Calculated properties

r2SCAN gives triclinic MnPF (P-1) an energy above the convex hull of 202 meV/atom, a crystal binding energy relative to isolated atoms of 3.96 eV/atom and a density ρ of 3.64 g cm⁻³. r2SCAN gives monoclinic intermetallic La8RuIr2Pt (P2/m) an iridium 5d occupation number per atom of 8.0, a barycentre of the filled part of the Ir 5d band referenced to the Fermi energy of -2.97 eV, a platinum 5d occupation number per atom of 8.9 and a barycentre of the filled part of the Pt 5d band referenced to the Fermi energy of -3.96 eV. r2SCAN+U predicts that rhombohedral cesium copper tin fluoride Cs2Cu3SnF12 (R-3m) has a tin 5p occupation number per atom of 0.7, a Sn 5p-band center vs. VBM (occupied states) of -4.43 eV, a fluorine 2p occupation number per atom of 5.7 and a F 2p-band center vs. VBM (occupied states) of -2.86 eV. r2SCAN+U+rVV10 gives triclinic BiFe2Si2O9 (P1) a ⟨q_Bader⟩(Bi) of 1.96 e, a ⟨q_Bader⟩(Fe) of 1.98 e, a ⟨q_Bader⟩(Si) of 3.34 e and a ⟨q_Bader⟩(O) of -1.40 e.